Computed values

* t-HfO2 (space group P42/nmc) with uncompensated vacancies on 6.25% of the O sublattice, no applied stress or strain, modeled with a Hf32O60 cell: LDA (remark: the same calculation in r2SCAN+rVV10 missed its lab check; the tetragonal cell is distorted, and is tetragonal only on average; the gap is narrow, which makes responses unsure) mean static permittivity (at fixed strain) 40.7, lowest principal static permittivity (at fixed strain) 23.5, middle principal static permittivity (at fixed strain) 39.5, highest principal static permittivity (at fixed strain) 59.2
* monoclinic (P21/c) Hf0.5Zr0.5O2 with uncompensated vacancies on 3.12% of the O sites, clamped to the polar phase's (111) plane at 0% biaxial strain, in its own lowest orientation, one quasi-random Hf16Zr16O62 cell: GGA-PBEsol (remark: not checked against measurements; the monoclinic phase is strongly distorted) mean static permittivity (at fixed strain) 25.7, static permittivity normal to the film (at fixed strain, with its long axis at about 55° to the film's normal, its twofold axis at about 55° to the film's normal and the normal within its acute angle) 22.3, mean optical permittivity 5.60, lowest principal static permittivity (at fixed strain) 17.3, middle principal static permittivity (at fixed strain) 24.1, highest principal static permittivity (at fixed strain) 35.6
* monoclinic Hf0.5Zr0.5O2 of space group P21/c doped with Ta at a 6.25% cation-site fraction and N at a 3.12% anion-site fraction, σ = 0, single SQS configuration, Hf15Zr15Ta2O62N2: HSE06 mean static permittivity (at fixed strain) 18.6, lowest principal static permittivity (at fixed strain) 15.6, middle principal static permittivity (at fixed strain) 19.3, highest principal static permittivity (at fixed strain) 20.7
* perovskite SrTiO3 with 1 La and 1 Li both substituting for Sr per 4 formula units, lowest-energy ordering found, stress-free Cm structure, pseudocubic setting with a ≤ b ≤ c, clamped single-domain response at 0 K: GGA-PBEsol (remark: the same calculation in r2SCAN+rVV10 missed its lab check; the cell is polar, so this may be a frozen ferroelectric's response; omits the quantum motion that keeps real SrTiO3 non-polar) mean static permittivity 61.0, static permittivity along a 89.4, static permittivity along b 54.6, static permittivity along c 39.1
* tetragonal (P42/nmc) Hf0.5Zr0.5O2 with Si on 6.25% of the cation sites, clamped to the polar phase's (111) plane at -1% biaxial strain, in its own lowest orientation, one quasi-random Hf15Zr15Si2O64 cell: r²SCAN+rVV10 (remark: this method missed its lab check; the tetragonal cell is distorted, and is tetragonal only on average) mean static permittivity (at fixed strain) 41.4, static permittivity normal to the film (at fixed strain, with its fourfold axis at about 55° to the film's normal) 48.9, lowest principal static permittivity (at fixed strain) 20.3, middle principal static permittivity (at fixed strain) 35.2, highest principal static permittivity (at fixed strain) 68.7
* yttrium and cerium co-doped monoclinic ZrO2 (P21/c) on 12.5% and 6.25% of cation sites respectively, with 3.12% of O sites vacant for charge compensation, σ = 0, single SQS configuration, Zr26Y4Ce2O62: HSE06 mean static permittivity (at fixed strain) 19.7, lowest principal static permittivity (at fixed strain) 17.7, middle principal static permittivity (at fixed strain) 19.8, highest principal static permittivity (at fixed strain) 21.5
* monoclinic Hf0.5Zr0.5O2 (P21/c) alloyed with Sn at 37.5% of the metal sites, σ = 0, single SQS configuration, Sn12Hf10Zr10O64: LDA (remark: the monoclinic phase is strongly distorted) mean static permittivity (at fixed strain) 19.8, lowest principal static permittivity (at fixed strain) 14.7, middle principal static permittivity (at fixed strain) 19.2, highest principal static permittivity (at fixed strain) 25.5
* perovskite SrTiO3 with 1 Ga for Ti and 1 F for O in 4 formula units, lowest arrangement found, stress-free, space group Pm, pseudocubic axes a ≤ b ≤ c, single domain at 0 K and fixed strain: LDA (remark: the same calculation in r2SCAN+rVV10 missed its lab check; the cell is polar, so this may be a frozen ferroelectric's response; omits the quantum motion that keeps real SrTiO3 non-polar) mean static permittivity 76.2, static permittivity along a 67.4, static permittivity along b 58.6, static permittivity along c 103
* monoclinic HfO2, space group P21/c, doped with lanthanum (12.5% of cation sites) and containing 3.12% compensating oxygen vacancies, σ = 0, single SQS configuration, Hf28La4O62: r²SCAN mean static permittivity (at fixed strain) 19.0, lowest principal static permittivity (at fixed strain) 16.4, middle principal static permittivity (at fixed strain) 19.4, highest principal static permittivity (at fixed strain) 21.2
* perovskite-type SrTiO3, (111) film clamped to the lattice of BaSnO3, space group Cc, pseudocubic axes a ≤ b ≤ c, single domain at 0 K and fixed strain: LDA (remark: the same calculation in r2SCAN+rVV10 missed its lab check; the cell is polar, so this may be a frozen ferroelectric's response; omits the quantum motion that keeps real SrTiO3 non-polar) mean static permittivity 51.2, static permittivity normal to the film 36.1, static permittivity along a 36.6, static permittivity along b 58.4, static permittivity along c 58.6
* rutile-phase TiO2 containing 2 Al in place of Ti and 1 vacant O site per 16 formula units, lowest arrangement found, stress-free, space group Fmm2, the ideal rutile cell's axes a ≤ b, single domain at 0 K and fixed strain: r²SCAN+rVV10 with PBEsol's Born charges and ε∞ (remark: this method missed its lab check; a very soft mode makes the permittivity uncertain along one axis; functionals disagree over twofold along one direction; functionals disagree on whether it's polar; the cell is polar, so this may be a frozen ferroelectric's response; undoped rutile TiO2 comes out much too soft) mean static permittivity 381, static permittivity along a 96.8, static permittivity along b 96.8, static permittivity along c 950
* Sn-doped polar orthorhombic (Pca2_1) ZrO2 with Sn on 6.25% of the cation sites and uncompensated vacancies on 1.56% of the O sites, σ = 0, single SQS configuration, Zr30Sn2O63: r²SCAN+rVV10 (remark: not checked against measurements) mean static permittivity (at fixed strain) 25.6, mean optical permittivity 5.14, static permittivity along the long axis a (at fixed strain) 21.6, static permittivity along b (at fixed strain) 26.8, static permittivity along the polar axis c (at fixed strain) 28.5
* monoclinic P21/c ZrO2 co-doped with Y (6.25%) and Nb (6.25%) on the cation sublattice, σ = 0, single SQS configuration, Zr28Y2Nb2O64: r²SCAN mean static permittivity (at fixed strain) 21.0, lowest principal static permittivity (at fixed strain) 17.0, middle principal static permittivity (at fixed strain) 22.2, highest principal static permittivity (at fixed strain) 23.9
* Zr-substituted HfO2 with the tetragonal P42/nmc structure and an Zr cation fraction of 75%, σ = 0, single SQS configuration, Zr24Hf8O64: GGA-PBEsol (remark: the same calculation in r2SCAN+rVV10 missed its lab check) mean static permittivity (at fixed strain) 56.5, lowest principal static permittivity (at fixed strain) 19.2, middle principal static permittivity (at fixed strain) 74.0, highest principal static permittivity (at fixed strain) 76.2
* perovskite-type SrSnO3, (111)-oriented film under +2% biaxial strain, space group P21/c, pseudocubic axes with a ≤ b ≤ c, single domain, 0 K, constant strain: r²SCAN+rVV10 with PBEsol's Born charges and ε∞ (remark: not checked against measurements) mean static permittivity 17.1, static permittivity normal to the film 15.4, static permittivity along a 16.9, static permittivity along b 16.9, static permittivity along c 17.5
* gallium and scandium co-doped monoclinic ZrO2 (P21/c) on 6.25% and 6.25% of cation sites respectively, with 3.12% of O sites vacant for charge compensation, σ = 0, single SQS configuration, Zr28Ga2Sc2O62: GGA-PBEsol mean static permittivity (at fixed strain) 20.5, lowest principal static permittivity (at fixed strain) 17.6, middle principal static permittivity (at fixed strain) 21.3, highest principal static permittivity (at fixed strain) 22.6
* perovskite cell of 8 CaTiO3 units with 1 of its titanium atoms replaced by silicon, P-1, fully optimized at zero pressure, pseudocubic axes ordered a ≤ b ≤ c, single-domain fixed-cell response at 0 K: GGA-PBEsol (remark: the same calculation in r2SCAN+rVV10 missed its lab check; functionals disagree over twofold along one direction; r2SCAN+rVV10 overestimates undoped CaTiO3's permittivity) mean static permittivity 242, static permittivity along a 198, static permittivity along b 232, static permittivity along c 298
* t-phase (P42/nmc) Hf0.5Zr0.5O2 with La and Si dopants on 12.5% and 6.25% of the cation sites and compensating vacancies on 3.12% of the O sublattice, σ = 0, single SQS configuration, Hf13Zr13La4Si2O62: HSE06 (remark: the same calculation in r2SCAN+rVV10 missed its lab check; the tetragonal cell is distorted, and is tetragonal only on average) mean static permittivity (at fixed strain) 26.5, lowest principal static permittivity (at fixed strain) 24.5, middle principal static permittivity (at fixed strain) 26.8, highest principal static permittivity (at fixed strain) 28.2
* monoclinic (P21/c) Hf0.5Zr0.5O2, clamped to the polar phase's (111) plane at +3% biaxial strain, in its own lowest orientation, one quasi-random Hf16Zr16O64 cell: r²SCAN (remark: not checked against measurements) mean static permittivity (at fixed strain) 20.4, static permittivity normal to the film (at fixed strain, with its long axis at about 55° to the film's normal, its twofold axis at about 55° to the film's normal and the normal within its obtuse angle) 20.5, mean optical permittivity 4.83, lowest principal static permittivity (at fixed strain) 16.5, middle principal static permittivity (at fixed strain) 21.4, highest principal static permittivity (at fixed strain) 23.3
* monoclinic ZrO2, space group P21/c, doped with chromium (12.5% of cation sites) and containing 3.12% compensating oxygen vacancies, σ = 0, single SQS configuration, Zr28Cr4O62: LDA mean static permittivity (at fixed strain) 19.0, lowest principal static permittivity (at fixed strain) 16.1, middle principal static permittivity (at fixed strain) 19.5, highest principal static permittivity (at fixed strain) 21.6
* ZrO2, tetragonal, S.G. P42/nmc, N on 3.12% of anion sites, compensating O vacancies on 1.56% of O sites, sharing the in-plane lattice of the polar phase's (001) film at -2% biaxial strain, in the orientation where its own energy is lowest, Zr32O61N2 computational cell: LDA (remark: the same calculation in r2SCAN+rVV10 missed its lab check) mean static permittivity (at fixed strain) 37.0, static permittivity normal to the film (at fixed strain, with its fourfold axis along the film's normal) 21.4, lowest principal static permittivity (at fixed strain) 21.4, middle principal static permittivity (at fixed strain) 40.8, highest principal static permittivity (at fixed strain) 48.9
* Er-doped tetragonal (P42/nmc) ZrO2 with Er on 12.5% of cation sites and compensating vacancies on 3.12% of O sites, σ = 0, single SQS configuration, Zr28Er4O62: LDA (remark: the same calculation in r2SCAN+rVV10 missed its lab check) mean static permittivity (at fixed strain) 32.1, lowest principal static permittivity (at fixed strain) 26.7, middle principal static permittivity (at fixed strain) 34.1, highest principal static permittivity (at fixed strain) 35.5
* monoclinic P21/c ZrO2 co-doped with Al (12.5%) and Mo (6.25%) on the cation sublattice, σ = 0, single SQS configuration, Zr26Al4Mo2O64: LDA mean static permittivity (at fixed strain) 23.0, lowest principal static permittivity (at fixed strain) 16.5, middle principal static permittivity (at fixed strain) 20.9, highest principal static permittivity (at fixed strain) 31.7
* polar o-ZrO2 with 12.5% of the cations replaced by Y and 3.12% of the O sites left vacant as compensation, (111) film, εxx = εyy = 0%, single SQS cell (Zr28Y4O62): GGA-PBEsol (remark: not checked against measurements; a more distorted form of the stress-free polar phase is lower) mean static permittivity (at fixed strain) 26.9, static permittivity normal to the film (at fixed strain) 26.0, mean optical permittivity 5.28, static permittivity along the long axis a (at fixed strain) 21.9, static permittivity along b (at fixed strain) 27.2, static permittivity along the polar axis c (at fixed strain) 31.7